{"formula": "hydroxylated α-cristobalite SiO2(101) with 4.9 single silanols per nm²", "case": "reaction O-Zr(NEtMe)3* + NH3 → O-Zr(NH2)(NEtMe)2* + HNEtMe (co-reactant's ligand exchange; following O-H* + Zr(NEtMe)4 → O-Zr(NEtMe)3* + HNEtMe; the grafted Zr is bonded to one O and one OH of the surface), 1.63 nm² cell", "xc": "ωB97M-V//r2SCAN+rVV10", "remark": "not checked against measurements", "adsorption energy before reaction (negative if bound) [eV]": -0.70, "reaction energy (from the separated reactants to the separated products) [eV]": 0.60, "reaction energy (from the separated reactants to the separated products, at the best site found) [eV]": -0.02, "reaction energy (from the separated reactants to the adsorbed products, before desorption) [eV]": -0.27, "desorption energy of the gaseous product [eV]": 0.87}
{"formula": "otherwise H-covered 4H-SiC(000-1)", "case": "reaction SiH3Cl(g) → SiH3* + Cl* (dissociative adsorption) at two neighbouring top atoms (bare C and bare C), 0.98 nm² cell", "xc": "r2SCAN+rVV10", "remark": "not checked against measurements", "adsorption energy before reaction (negative if bound) [eV]": -0.32, "reaction energy (from the separated reactants to the product) [eV]": -2.76}
{"formula": "H-precovered Si0.5Ge0.5(001)-(2×1), reaction site excepted, under −2.0% epitaxial strain to match Si", "case": "reaction Ge2H6(g) → GeH3* + GeH3* (dissociative adsorption; GeH3 goes to the Si atom and GeH3 to the Ge atom) at the two atoms of one dimer (bare Si and bare Ge), 2.36 nm² cell", "xc": "r2SCAN+rVV10", "remark": "not checked against measurements; one random arrangement of the alloy", "adsorption energy before reaction (negative if bound) [eV]": -0.63, "reaction energy (from the separated reactants to the product, at the best site found) [eV]": -2.36}
{"formula": "(111) surface of silicon with one Br atop every top-layer Si atom", "case": "etch step (*Si)3SiBr + Br2(g) → (*Si)2SiBr2 + *SiBr (Br2 breaking the Si-Si back bond), 1.15 nm² cell", "xc": "HSE06-D3(BJ)//r2SCAN+rVV10 with a ωB97M-V cluster correction", "remark": "not checked against measurements", "adsorption energy before reaction (negative if bound) [eV]": -0.21}
{"formula": "Ge(100)-(2×1), with one OH and one H on each dimer, and every OH on the same side of the row", "case": "reaction O-H* + Ti(OiPr)4 → O-Ti(OiPr)3* + iPrOH (first ligand exchange), 1.28 nm² cell", "xc": "RPBE//r2SCAN+rVV10", "remark": "not checked against measurements", "adsorption energy before reaction (negative if bound) [eV]": 0.45, "reaction energy (from the separated reactants to the separated products) [eV]": 0.00, "reaction energy (from the separated reactants to the separated products, at the best site found) [eV]": 0.10, "reaction energy (from the separated reactants to the adsorbed products, before desorption) [eV]": 0.69, "desorption energy of the gaseous product [eV]": -0.69}
{"formula": "uncovered Ru(0001) surface", "case": "reaction N2H4 → NH2* + NH2* (dissociative adsorption), 1.01 nm² cell", "xc": "RPBE//r2SCAN+rVV10", "remark": "not checked against measurements", "adsorption energy before reaction (negative if bound) [eV]": -0.76, "reaction energy (from the separated reactants to the product) [eV]": -2.30}
{"formula": "clean β-Mo2N(001) surface", "case": "etch step HCl(g) → Cl (on 1 Mo) + H (on 1 N) (HCl splitting its H-Cl bond, starting over Mo and N), 1.44 nm² cell", "xc": "r2SCAN+rVV10", "remark": "not checked against measurements; r2SCAN+rVV10's magnetism here may be an artefact; the surface is metastable, as it has a lower form", "adsorption energy before reaction (negative if bound) [eV]": -0.48, "reaction energy (from the separated reactants to the product) [eV]": -1.21}